DFT results

Task: estimate the r²SCAN+rVV10 result for interstitial H at the coincidence interface of Si-terminated CoSi2(111) with two sheets of graphene (most stable site, one solute atom per 1.10 nm², matched at 3:7 surface cells, rotated by 10.9°, graphene strained by 0.1% and 0.1%) (remark: an idealized interface, with no sites tried inside the graphene).
Answer: shortest H-Co distance from the solute 1.58 Å, shortest H-Si distance from the solute 1.73 Å, Bader charge of the H solute -0.45 e, Hirshfeld magnetic moment of the H solute 0.00 μB and Voronoi volume of the H solute 14.7 Å³

Task: estimate the DFT-r2SCAN result for interstitial H at the Σ9 (221)[1-10] symmetric tilt grain boundary in fluorite CoSi2 (solute at its minimum-energy site, area per solute 1.27 nm²).
Answer: shortest H-Co distance from the solute 1.58 Å, shortest H-Si distance from the solute 2.16 Å, Bader charge of the H solute -0.21 e and Voronoi volume of the H solute 10.2 Å³